Simulation summary

crystal & system & theory & remark & anharmonic wavenumber estimated from a Morse potential [cm⁻¹] \\
\hline
(10-10) face of AlN whose topmost Al atoms each carry one NH2 and whose topmost N atoms each carry one H & band of the N-H stretch of hydrogen-bonded NH2 bonded to Al (one mode per cell) at the reacting site after the step N-H* + HfCl4 → N-HfCl3* + HCl, slab model with a cell area of 0.9 nm² & r2SCAN+rVV10 & noisy force constants; the product may have lower forms; rough for a hydrogen-bonded group & 3178 \\
Q³ α-cristobalite SiO2(101) surface (4.9 SiOH nm⁻²) & band of the O-H stretch of weakly hydrogen-bonded OH bonded to Si (the higher in wavenumber of 2 such; one mode per cell) at the reacting site before the step O-MoCl4* + H2O → O-MoCl3(OH)* + HCl (earlier: MoCl5 binds at O-H and loses Cl as HCl), slab model with a cell area of 1.6 nm² & r2SCAN+rVV10 & such values missed their lab check in r2SCAN+rVV10; rough for a hydrogen-bonded group & 3497 \\
β-Si3N4(0001) surface terminated with 6.0 NH2 and 6.0 NH per nm² & band of the N-H stretch of hydrogen-bonded NH bonded to two Si (one mode per cell) at the reacting site after the step N-H* + SiMe3Cl → N-SiMe3* + HCl, slab model with a cell area of 1.5 nm² & r2SCAN+rVV10 & such values missed their lab check in r2SCAN+rVV10; the product may have lower forms; rough for a hydrogen-bonded group & 3076 \\